First-principles data

As measured, bulk F2Mg (P42/mnm) has an optical gap of 11.8 eV (single crystal, approximate one-photon absorption edge). We ran HSE06@PBE on rutile F2Mg(100) surface (4.6 Å film) and found that its calculated min. direct gap is 8.763 eV.
When AsLi3(11-20) surface (P6/mmm) (6.8 Å film) is calculated with PBEsol, the VBM depth below vacuum is 3.98 eV.
When the neutral As vacancy (VAs) (site 2 of 5) in Al3As5Ga3Sb (P3m1) (48-atom cell, from the pure elements) is calculated with PET-OMat-S (machine-learned potential), the formation energy E_f is 3.73 eV.
We ran r2SCAN+rVV10 on a sheet of WMoTe4 (Cm) (1 layer) and found that its VBM depth below vacuum is 4.98 eV.